First-principles data

Q: What does r²SCAN give for Ba8In2Sn in Immm?
A: The net magnetization is 0.1 μB per atom.

Task: estimate the r²SCAN+U result for the rubidium protactinium plutonium oxide Rb2PaPuO6 in P4/mmm.
Answer: net magnetization 0.0 μB per atom

Task: estimate the r²SCAN result for CoV2S4 in C2/m.
Answer: net magnetization 0.1 μB per atom

Task: estimate the r²SCAN+U result for Hg1 Mn1 O6 Te1 in P312.
Answer: net magnetization 0.3 μB per atom

Q: What does r²SCAN+rVV10 give for CuC10N3H9Cl2 in C2?
A: The net magnetization is 0.0 μB per atom.

Task: estimate the r²SCAN result for LaNi5In in P63/mmc.
Answer: net magnetization 0.2 μB per atom

Task: estimate the r²SCAN+rVV10 result for F5 O2 Sn1 in C2.
Answer: net magnetization 0.1 μB per atom

Q: What does r²SCAN+U give for the nickel iron tin oxide NiFeSnO4 in Imma?
A: The net magnetization is 0.0 μB per atom.